Calculated properties

tetragonal TiPt6Pd (P4/mmm, tetragonal) was studied in PBEsol, where its bulk modulus equals 267 GPa.
trigonal TaHfS3Se (P3m1, trigonal) was studied in LDA, where its average DOS within approximately ±0.2 eV of the Fermi level equals 0.413 states/eV per atom.
Within PBEsol, tetragonal LaRuIrP2 (I-4m2, tetragonal) is found to have an average DOS within approximately ±0.2 eV of the Fermi level of 0.421 states/eV per atom, a GH of 54.56 GPa, a Young's modulus (Voigt–Reuss–Hill average) of 143.9 GPa, a single-crystal elastic constant C11 of 301.8 GPa, a single-crystal elastic constant C12 of 130.4 GPa and a single-crystal elastic constant C13 of 80.64 GPa.
Fr2CaH4 (I4/mmm) was studied in r2SCAN+SOC, where its formation energy from the elements equals -0.4 eV/atom.
Within HSE06, Pt2Mo-type VNi2 (Immm) (+1.6% biaxial strain in the (010) plane, other dimensions held) is found to have an average DOS within approximately ±0.2 eV of the Fermi level of 0.631 states/eV per atom, a mean Fermi speed of 4.808 10⁵ m/s, an elastic strain energy of 8.308 meV/atom and an average in-plane normal stress (+ tensile, − compressive) of 7.265 GPa.
Within PBEsol, orthorhombic Rb2PtSe2 (Immm, orthorhombic) is found to have a Γ-point frequency of the computational cell's topmost phonon branch of 218.3 1/cm.
rhombohedral In3GaSe2S2 (R3m, rhombohedral) (-1% (0001) biaxial strain) was studied in r2SCAN+D3(BJ), where its lattice parameter a equals 3.837 Å, its lattice constant c equals 49.53 Å, its calculated density equals 5.019 g/cc, its average nearest-neighbor distance equals 2.528 Å, its shortest S–X distance (X in the first shell) equals 2.514 Å and its maximum distance from S to its first-shell neighbors equals 2.516 Å.
Within PBEsol, tetragonal Rb2HfBr6 (I4/m, tetragonal) is found to have a static εr of 9.